Crystal & Space group & Method & Result \\
\hline
Rb6AmO6 & R-3 & r2SCAN & electrons per atom (filled shells, Rb 4p) 5.9; band centre from the valence band top (filled shells, Rb 4p) -11.10 eV; electrons per atom (filled shells, Am 6d) 1.6; band centre from the valence band top (filled shells, Am 6d) -2.76 eV; electrons per atom (filled shells, Am 5f) 5.7; band centre from the valence band top (filled shells, Am 5f) -1.71 eV \\
C22H18CuN10O14S4 & P-1 & r2SCAN+rVV10 & electrons per atom (filled shells, N 2p) 2.4; band centre from the valence band top (filled shells, N 2p) -6.40 eV; electrons per atom (filled shells, H 1s) 0.6; band centre from the valence band top (filled shells, H 1s) -5.21 eV; electrons per atom (filled shells, S 3p) 3.8; band centre from the valence band top (filled shells, S 3p) -3.26 eV \\
tetragonal Sn$_8$NiCa$_2$ & P4/mmm & r2SCAN & field gradient Vzz (Ca) 0.42 ×10²¹ V/m²; field gradient's asymmetry (Ca) 0.00; quadrupole coupling size (Ca) 0.418 MHz; highest NQR line (Ca) 0.090 MHz \\
monoclinic RhPt$_2$O$_6$ & C2/m & r2SCAN+rVV10 & mean Bader basin volume (Pt) 12.9 Å³; mean Bader basin volume (Rh) 11.6 Å³; mean Bader basin volume (O) 11.2 Å³ \\
CaPdGe2 & Immm & r2SCAN & permittivity at 633 nm (ε1) -4.1; permittivity at 633 nm (ε2) 17 \\
Rb3Na2As4 & C2/m & r2SCAN+rVV10 & nearest neighbours (As–As) 2.43 Å; nearest neighbours (Na–As) 2.97 Å; nearest neighbours (Rb–As) 3.45 Å \\
orthorhombic Cu$_5$LiF$_{12}$ & Cmmm & HSE06 & computed gap of one spin 7.12 eV \\
orthorhombic Cr$_2$In$_2$F$_7$ & Cmmm & r2SCAN+U & computed band gap 0.0 eV \\
hexagonal Ga$_2$Pt$_3$Yb & P6/mmm & r2SCAN & mean Bader basin volume (Yb) 16.6 Å³; mean Bader basin volume (Pt) 21.6 Å³; mean Bader basin volume (Ga) 12.3 Å³ \\
tetragonal Al$_5$PdIr$_4$ & P4/mmm & r2SCAN & wavelength (dip in reflectance) 400 nm; reflectance (dip in reflectance) 34 % \\
Ho5Tl3 & I4/mcm & r2SCAN & nearest neighbours (Tl–Tl) 3.04 Å; nearest neighbours (Ho–Tl) 3.10 Å \\
monoclinic ScBr$_2$Cl & C2/m & r2SCAN+rVV10 & shear modulus 8.5 GPa; Young's modulus 21.6 GPa; Poisson ratio 0.26; density 3.43 g/cm³; hydrostatic bulk modulus 13.9 GPa; universal anisotropy index 2.5 \\